Calculations on La2Ni5B4 (space group C2/m, no. 12) (r2SCAN-optimized geometry with lattice parameters b < c < a) with LAK + Boltzmann transport with a constant mean free path (remark: not checked against measurements) yield a transverse orbital magnetoresistance Δρ/ρ (averaged over three axes, with field times mean free path at 100 T nm) of 1.3 %, a transverse orbital magnetoresistance Δρ/ρ (averaged over three axes, with field times mean free path at 1000 T nm) of 40 %, a longitudinal orbital magnetoresistance Δρ/ρ (averaged over three axes, with field times mean free path at 100 T nm) of 0.56 % and a longitudinal orbital magnetoresistance Δρ/ρ (averaged over three axes, with field times mean free path at 1000 T nm) of 19 %.
Calculations on Sc_Al substitutional defect at the 180° DW on (10-10) in wz-AlN (IDB* (zigzag) domain wall, total defect charge q = 0, one per 185 Å² of wall area, no bowing or kinks during wall motion) with r²SCAN on r²SCAN+rVV10 geometries (remark: not checked against measurements) yield a barrier for the wall to step through the defect (easier direction) of 5.905 eV, a barrier for the wall to step through the defect (harder direction) of 6.032 eV, a highest overall climb for the wall to pass the defect (easier direction) of 6.097 eV, a highest overall climb for the wall to pass the defect (harder direction) of 6.106 eV and a barrier for the same area of wall without the defect of 6.017 eV.
With HSE06 on r²SCAN+rVV10 geometries, we obtain for h-BN-like Al0.83Sc0.17N with 2.08% Gd substitution on the cation sublattice, layers constrained to be planar (0 GPa, Al39Sc8GdN48 quasirandom supercell, single configuration) (remark: not checked against measurements; 4f levels left out) a highest filled level relative to the wurtzite phase's (aligned at the anions) of 1.33 eV and a lowest empty level relative to the wurtzite phase's (aligned at the anions) of -0.27 eV.
With r²SCAN+rVV10, we obtain for the etch step (*O)3Ti(OH) + HF(g) + H2O(g) → (*O)3TiF + H2O(g) + H2O(g) (HF replacing OH, with H2O as the proton's relay; Ti in place of the reacting Si atom) on α-cristobalite SiO2(101) surface with 4.9 single silanols/nm² (computational cell spanning 1.63 nm² in the surface plane) a change in the cell's outward dipole (after the step, with any gaseous product gone, from the surface before the step) of 0.02 e Å.
With HSE06 on r²SCAN geometries, we obtain for a Zn atom (bonded to 4 O at 1.93 to 2.06 Å) in amorphous In-Ga-Zn-O (In:Ga:Zn = 2:1:2) (pristine, quenched model 4) (remark: such values missed their lab check; a learned potential made the glass) a quadrupole coupling C_Q of ⁶⁷Zn of 22.9 MHz.
With PBE0-D3(BJ)/SMD//B3LYP-D4 with no outer waters and a literature proton hydration energy, we obtain for C7H5NO4(aq) ⇌ H⁺(aq) + C7H4NO4⁻(aq) (ligand, in any protonation state: dipicolinate) (remark: the same calculation in ωB97M-V/SMD missed its lab check; the method's mean absolute error on like measurements is 3.8 log units) a pKa at 25 °C of 3.0.
With ωB97M-V//r²SCAN+rVV10, we obtain for the reaction O-[C3H9Si]* + Ru(EtCp)2 → O-Ru(EtCp)* + [C3H9Si]EtCp (Ru(EtCp)2 = bis(ethylcyclopentadienyl)ruthenium) at a full inhibitor layer of (dimethylamino)trimethylsilane (bound by SiMe3(NMe2) + H* → SiC3H9* + C2H7N; 3.9 per nm²) on amorphous Ta2O5 with 4.7 OH per 100 Å² of surface (cell footprint 1.27 nm²) (remark: not checked against measurements; from a constrained structure, not a true saddle; one patch of a glass that a learned potential made; the slab has a lower form) a transition-state energy (relative to the separated reactants) of 5.72 eV.
Calculations on the aqueous-phase reaction Si(C2H4NO2)(OH)3 + H2O → Si(C2H4NO2)(OH)4⁻ + H⁺ (ligand, in any protonation state: glycinate) with DLPNO-CCSD(T)/CBS//B3LYP-D4 plus ωB97M-V/SMD solvation with no outer waters and a literature proton hydration energy (remark: the same calculation in ωB97M-V/SMD missed its lab check; the method's mean absolute error on like measurements is 4.4 log units) yield a pKa at 25 °C of 10.8.
With r²SCAN+rVV10 on rev-vdW-DF2 geometries, we obtain for one Ga atom on substrate-free monolayer 1H-TaS2 with one vacant Ta site (remark: not checked against measurements; a trap on the path costs more to leave; noisy, as this method makes the sheet falsely magnetic) a barrier to pass through the sheet from where it lands of 0.04 eV.
Calculations on dissociative electron attachment to gas-phase WSCl3 yielding WSCl2⁻ + Cl with ωB97M-V//ωB97X-D3(BJ) (remark: not checked against measurements; a ground state's spin is unsure) yield a thermochemical threshold energy at 0 K of 1.66 eV.
With ωB97M-V//r²SCAN+rVV10, we obtain for the reaction O-H* + O-TiCl3* → (O)2TiCl2* + HCl (later ligand exchange; following O-H* + TiCl4 → O-TiCl3* + HCl; the grafted Ti is bonded to one O and one OH of the surface) on hydroxylated anatase TiO2(001) surface with a terminal OH density of 4.7 nm⁻² (cell cross-section 1.28 nm² parallel to the surface) (remark: not checked against measurements) a reaction energy (to the separated products) of 0.36 eV, a reaction energy (to the adsorbed products, before desorption) of 0.13 eV and a desorption energy of the gaseous product of 0.23 eV.
With optB88-vdW//r²SCAN+rVV10, we obtain for the reaction O-H* + Hf(NMe2)4 → O-Hf(NMe2)3* + HNMe2 (Hf(NMe2)4 = tetrakis(dimethylamido)hafnium) at a full inhibitor layer of (diethylamino)trimethylsilane (bound by SiMe3(NEt2) + H* → SiC3H9* + C4H11N; 2.5 per nm²), less one molecule per cell, on amorphous HfO2 with 6.7 OH per 100 Å² of surface (cell footprint 1.19 nm²) (remark: not checked against measurements; includes a rearrangement of the surface; one patch of a glass that a learned potential made) a reaction energy (from the separated reactants to the separated products) of -1.54 eV.